gaseous PtF, name: platinum monofluoride
functional: binary-encounter-Bethe (BEB) theory on Hartree-Fock orbitals with an ωB97M-V threshold
remark: not checked against measurements; its ionization threshold is unsure; Hartree-Fock's electronic state may differ from DFT's
total electron-impact ionization cross section at 10 eV: 0.00191 Å²
total electron-impact ionization cross section at 12 eV: 0.234 Å²
total electron-impact ionization cross section at 15 eV: 1.10 Å²
total electron-impact ionization cross section at 20 eV: 2.68 Å²
total electron-impact ionization cross section at 30 eV: 4.84 Å²
total electron-impact ionization cross section at 50 eV: 6.67 Å²

gaseous InBr3(NCMe), name: (acetonitrile)tribromoindium
functional: binary-encounter-Bethe (BEB) theory on Hartree-Fock orbitals with an ωB97M-V threshold
remark: not checked against measurements
total electron-impact ionization cross section at 10 eV: 0.0393 Å²
total electron-impact ionization cross section at 12 eV: 1.54 Å²
total electron-impact ionization cross section at 15 eV: 4.94 Å²
total electron-impact ionization cross section at 20 eV: 9.99 Å²
total electron-impact ionization cross section at 30 eV: 16.3 Å²
total electron-impact ionization cross section at 50 eV: 21.1 Å²

gaseous c-Si6H12, name: cyclohexasilane
functional: binary-encounter-Bethe (BEB) theory on Hartree-Fock orbitals with an ωB97M-V threshold
remark: not checked against measurements
total electron-impact ionization cross section at 10 eV: 0.105 Å²
total electron-impact ionization cross section at 12 eV: 1.25 Å²
total electron-impact ionization cross section at 15 eV: 4.85 Å²
total electron-impact ionization cross section at 20 eV: 11.1 Å²
total electron-impact ionization cross section at 30 eV: 19.2 Å²
total electron-impact ionization cross section at 50 eV: 23.9 Å²

gaseous AuMe(N2), name: (dinitrogen)(methyl)gold
functional: binary-encounter-Bethe (BEB) theory on Hartree-Fock orbitals with an ωB97M-V threshold
remark: not checked against measurements; Hartree-Fock's electronic state may differ from DFT's
total electron-impact ionization cross section at 10 eV: 0.141 Å²
total electron-impact ionization cross section at 12 eV: 0.489 Å²
total electron-impact ionization cross section at 15 eV: 1.66 Å²
total electron-impact ionization cross section at 20 eV: 3.97 Å²
total electron-impact ionization cross section at 30 eV: 7.54 Å²
total electron-impact ionization cross section at 50 eV: 10.6 Å²